Computed values

heavily doped InP (F-43m) with 3.12% substitution of In by Ti ([Ti] = 6.1×10²⁰ cm⁻³), supercell with periodic neutral dopants, lattice constants from r2SCAN+rVV10 for the undoped host, -42m site, no spin-orbit
functional: LAK on r²SCAN geometries
remark: not checked against measurements; another form is close in energy, and other methods may prefer it
calculated centre of the lowest majority-spin Ti d defect level in the gap relative to the valence-band edge: 0.80 eV
calculated bottom of the lowest majority-spin Ti d level in the gap (above the valence band edge): 0.77 eV
calculated top of the lowest majority-spin Ti d-derived in-gap level above the valence band maximum: 0.84 eV
lowest majority-spin Ti-d gap level occupancy: 100 %
share on Ti of the lowest majority-spin Ti d level in the gap: 78 %

alpha-quartz SiO₂, Fᵢ–Hf_{Si} pair, charge-state-specific ground-state geometry
functional: HSE06
remark: not checked against measurements
ΔE_form at ε_vol = -1.5% (hydrostatic), q = -1, EF at VBM: 148 meV
formation enthalpy change of the defect in charge state -1 with -2% equibiaxial strain in the (001) plane, Fermi energy at the valence-band edge: 470 meV
formation enthalpy change of the defect in charge state -1 with uniaxial loading along [100] to -1% strain, preferred orientation, Fermi energy at the valence-band edge: 72 meV

bare Rh(111), ordered monolayer of the thiol C12H23F3S (R-SH → RS* + ½ H2, R = 12,12,12-trifluorododecyl)
functional: rev-vdW-DF2
remark: not checked against measurements; a small difference, which magnifies errors
differential reaction energy per molecule from 3.22 to 4.02 molecules/nm² (negative = favorable): -3.1 eV
differential reaction energy per molecule from 4.02 to 4.60 molecules/nm² (negative = favorable): -2.1 eV

a-InGaZnO₄ at a low density of 5.24 g/cm³, O vacancy holding one H (charge 0; as H on metal; the missing O was bonded to 1 In and 2 Zn; nearest metals Zn at 1.6 Å, Zn at 2.0 Å, In at 2.1 Å, Zn at 3.8 Å and In at 4.0 Å)
functional: HSE06 on r²SCAN geometries
remark: not checked against measurements; a learned potential made the glass; it may ionize in a larger cell; this form is never the stable one in HSE06
second-moment width √M2 of the full In, Ga and H ESR hyperfine envelope: 737.2 mT
RMS field spread σB of the whole In, Ga and H EPR hyperfine pattern about its center of gravity (largest single-nucleus contribution excluded): 29.4 mT
normalized participation ratio of the spin density (~170-atom cell): 0.026